Calculated properties

Task: estimate the DFT-HSE06 result for a (110) film of PdSn (about 10 Å thick, with Ge for the outermost Sn).
Answer: calculated VBM–CBM gap 0.00 eV

Q: What does DFT-HSE06 give for the (100) surface of CsPb2Cl5 [No. 71] (4.3 Å thin film)?
A: The surface energy per unit area is 0.09 J/m2.

Task: estimate the HISS result for the (010) surface of Zr2Ti3N5 [No. 71] (4.4 Å thin film) (remark: doubtful).
Answer: average DOS within approximately ±0.2 eV of the Fermi level 0.400 states/eV per atom

Task: estimate the WC result for the (010) surface of zinc tungsten oxide (ZnWO4) [No. 14] (7.0 Å thin film).
Answer: EA 5.07 eV